Calculations on a surface Rh atom (bonded to 9 Rh, and to Cl of the adsorbate; 0.1 Å above the adsorbate-free surface's top heavy atom; one of 4 alike) beside intact adsorbed TaCl5 on pristine Rh(111) (adsorbed at a surface density of 1.01 × 10¹⁴ per cm²) with PBEsol ΔSCF on r²SCAN+rVV10 geometries (remark: its lab check passed, but had no case like this) yield a binding energy of the Rh 3d5/2 photoemission line (zero at the Fermi level, calibrated using one measured line) of 306.83 eV and a rhodium 3d5/2 core-electron binding energy shift (ΔCEBE) from the same level in the substrate of -0.38 eV.